Formula	Symmetry	System	Functional	Remark	ΔH_f [eV/atom]	expt.
Ti2TaNbCo2Al10	I4/mmm, tetragonal	-	r2SCAN meta-GGA	-	-0.3	-
HfBi	P63/mmc, hexagonal	-	r2SCAN meta-GGA	-	-0.1	-
Ag8CuIn3	P3m1, trigonal	-	GGA-PBEsol	-	0.1	-
CdZn5Se2Te4	P3m1, trigonal	-	r2SCAN meta-GGA	-	-0.6	-
Be6CdHgTe8	F-43m, cubic	-	DFT-LDA	-	-0.3	-
Mn2Al5Ga	Pbam	-	r2SCAN meta-GGA	not the ground state	-0.2	-
CoPtGeSi3	R3m, rhombohedral	-	HSE06 hybrid DFT	-	-0.4	-
CdGa7	Fm-3m, cubic	-	MACE-MPA-0 (machine-learned potential)	-	0.0	-
HgIn4P4Te	R3m, rhombohedral	-	DFT-LDA	-	-0.2	-
Cs2KInF4	Cm	-	SCAN	doubtful: it includes the strain energy of another functional's geometry	-2.6	-
C16 Al2Cu	-	-	r2SCAN meta-GGA	-	-0.2	formation enthalpy -9.75 kcal/mol (298 K)
Ta6Pd7	R-3m, rhombohedral	-	HSE06 hybrid DFT	-	-0.2	-
NaAg3HfS4	Ima2, orthorhombic	-	SCAN	doubtful: it includes the strain energy of another functional's geometry	-0.8	-
BaAgPO4	P-421m	-	SevenNet-0 (machine-learned potential)	-	-2.1	-
Y2PtZn	P4/mmm, tetragonal	-	SevenNet-l3i5 (machine-learned potential)	-	-0.8	-
V3Ga	P63/mmc, hexagonal	-	r2SCAN meta-GGA	-	-0.1	-
NaInCr2O8	C2/m, monoclinic	-	r2SCAN meta-GGA	-	-1.8	-
Co3Pd2	R-3m, rhombohedral	spins ferromagnetic	HSE06 hybrid DFT	doubtful: it includes the strain energy of another functional's geometry	-0.1	-
RePt5	P-62m	-	AM05	doubtful: it includes the strain energy of another functional's geometry	0.0	-
Co2O3	Ia-3, cubic	-	GGA-PBEsol	-	-1.0	-
Hf4Ru5Zn	P4/mmm, tetragonal	-	MACE-MPA-0 (machine-learned potential)	-	-0.7	-
Mg2Ti4CN	P-3m1	-	DFT-LDA	doubtful: it includes the strain energy of another functional's geometry	-0.9	-
PtAl4Si	P4/mmm, tetragonal	-	r²SCAN+SOC	-	-0.5	-
Pt2CoAl3	P4/mmm, tetragonal	-	r2SCAN meta-GGA	-	-0.8	-
Nb6FeAl2	P-62m, hexagonal	-	r2SCAN meta-GGA	-	-0.1	-
Ti6Sc2N	P-3m1, trigonal	-	HSE06 hybrid DFT	-	-0.4	-
CuPdAu7	P-31m, trigonal	-	AM05	doubtful: it includes the strain energy of another functional's geometry	0.0	-
BaBiCuS2Se	Cmcm, orthorhombic	-	r2SCAN meta-GGA	-	-1.1	-
LaCu4In	Cmmm, orthorhombic	-	PET-OMat-S (machine-learned potential)	-	-0.2	-
InGe3O6H3	R3m, rhombohedral	-	GGA-PBEsol	-	-1.0	-
Bi4SeSTe4	C2/m	C2/m order with 67% unlike pairs	rev-vdW-DF2	-	-0.3	-
Rh4BiP3S4	P1, triclinic	P1 order with 42% unlike pairs	GGA-PBEsol	-	-0.7	-